Calculated properties

| formula | space group | method | formation enthalpy [eV atom⁻¹] |
|---|---|---|---|
| PbAlO4B | Pnma | optB86b-vdW | -2.47 |
| Re2Al | I4/mmm | HSEsol | -0.34 |
| ZnMn2As2 | P-3m1 | r²SCAN+D4 | -0.32 |
| fergusonite lanthanum niobate | - | HSE06+D3 | -3.28 |